Simulation summary

| Compound | System | Functional | Remark | Mo 3d5/2 core-electron binding energy (CEBE) from EF on a scale anchored to one measured line [eV] | Mo 3d5/2 binding energy shift relative to the substrate peak [eV] |
|---|---|---|---|---|---|
| clean Mo(110) | surface Mo atom (bonded to 10 Mo, and to N of the adsorbate; level with the adsorbate-free surface's top heavy atom) beside intact adsorbed trisilylamine, 0.89 nm⁻² coverage | RPBE ΔSCF on r2SCAN+rVV10 geometries | its lab check passed, but had no case like this; partly dissociated, with a bond stretched by over 18%; at best metastable, as a reacted form is lower | 227.82 | -0.08 |